First-principles data

PBEsol at r2SCAN's lattice gives the lanthanum-silicon pair (La_Hf–Si_Hf) in zircon-type hafnium silicate (q = -2, point group C1) an interatomic distance d_Si–O from the defect Si, averaged over 3 adjacent O atoms of 1.773 Å.

HSE06 at r2SCAN's lattice predicts that the silicon-zirconium pair (Si_Al–Zr_Al) in alpha-alumina (q = 0, point group C3) has an interatomic distance d_Si–O from the defect Si, averaged over 3 adjacent O atoms of 1.714 Å.

HSE06 at r2SCAN's lattice gives the silicon-silicon pair (Si_Hf–Si_Hf) in o-hafnium oxide (space group Pca21, orthorhombic) (q = -2, point group C1) an average distance to 3 neighbouring O atoms from the defect Si whose closest O is nearer of 1.656 Å and an avg. Si–O separation (3 O neighbours, Si of the defect more distant from its closest O) of 1.659 Å.

HSE06 at r2SCAN's lattice gives the aluminum-silicon pair (Al_Zr–Si_Hf) in HZO (HfZrO4) (space group Pc, monoclinic) (polar o-phase, Hf/Zr on alternating (001) planes, q = -1, defect point group C1) a mean bond length d_Si–O from the defect Si to its 3 nearest O atoms (96-atom host supercell, 1×1×1 k-mesh) of 1.751 Å.

HSE06 at r2SCAN's lattice predicts that the nitrogen-silicon pair (N_O–Si_Al) in rhombohedral perovskite lanthanum aluminate (q = +4, point group C1) has an interatomic distance d_Si–O from the defect Si, averaged over 3 adjacent O atoms of 1.600 Å and an interatomic distance d_N–O from the defect N, averaged over 2 adjacent O atoms of 1.431 Å.

HSE06 at r2SCAN's lattice gives N on O's site next to Si on Zr's site in monoclinic ZrO2 (space group P21/c) (charge -1, at a 4-fold site of O, C1 symmetry) an interatomic distance d_Si–O from the defect Si, averaged over 3 adjacent O atoms of 1.668 Å and a N–Si bond length at the defect of 1.752 Å.

PBEsol at r2SCAN's lattice gives the nitrogen-silicon pair (N_O–Si_La) in hexagonal lanthanum oxide (charge 0, 4-fold O site, C1 site symmetry slightly distorted from Cs) an interatomic distance d_Si–O from the defect Si, averaged over 3 adjacent O atoms of 1.697 Å and a N–Si bond length at the defect of 1.719 Å.